Simulation summary

lithium-substituted zincblende Zn₀.₆₇Mg₀.₃₃O with a cation-site dopant fraction of 4.17% balanced by vacancies at 2.08% of the oxygen positions, stress-free, one quasi-random Zn30Mg16Li2O47 cell by r2SCAN+rVV10 → effective coordination number of Zn 3.9, average bond distance of Zn to its bonded neighbors 1.962 Å, effective coordination number of Mg 4.0, average bond distance of Mg to its bonded neighbors 1.959 Å, effective coordination number of Li 3.5, average bond distance of Li to its bonded neighbors 1.926 Å
wurtzite ZnO with Mn on 16.7% of the cation sites, stress-free, one quasi-random Zn40Mn8O48 cell by r2SCAN+rVV10 → effective coordination number of Zn 4.0, average bond distance of Zn to its bonded neighbors 1.969 Å, effective coordination number of Mn 4.0, average bond distance of Mn to its bonded neighbors 2.034 Å, effective coordination number of O 4.0, average bond distance of O to its bonded neighbors 1.978 Å
B3-type ZnO:Ga with cation-site occupancies of 4.17% Ga and 2.08% compensating vacancies, stress-free, one quasi-random Zn45Ga2O48 cell by r2SCAN+rVV10 → effective coordination number of Zn 4.0, average bond distance of Zn to its bonded neighbors 1.964 Å, effective coordination number of Ga 4.0, average bond distance of Ga to its bonded neighbors 1.856 Å, effective coordination number of O 3.9, average bond distance of O to its bonded neighbors 1.958 Å